First-principles data

r2SCAN meta-GGA gives Ce6ZnSi2S14 [P3] an E above hull of 0.0 meV per atom, an E_coh per atom of 5.20 eV/atom and a volumetric mass density of 4.48 g/cc. r²SCAN shifted to the HSE06 gap gives Sr3SmRhO6 [R-3c] a n_∞ of 2.05, an electronic contribution to the dielectric constant of 4.19, a refractive index at 589 nm of 2.10, a static electronic birefringence of 0.117, a birefringence value (Δn) at λ = 589 nm of 0.130 and a constringence of 29.